DFT results

Task: estimate the PBEsol result for Al3GaAs3Sb (space group Pm, No. 6) (remark: doubtful).
Answer: static k value 13.6

Task: estimate the PBEsol result for BeZnCdTe3 (space group Cc, No. 9).
Answer: me* 0.12 m_e

Task: estimate the HSE06 result for the (0 1 0) surface plane of AlBN2 (space group Pmc2_1, No. 26) (20.1 Å film).
Answer: calculated VBM–CBM gap 3.13 eV

Task: estimate the rev-vdW-DF2 result for a sheet of W2S3Se (space group Pm) (1 layer).
Answer: conduction band minimum below the vacuum level 3.91 eV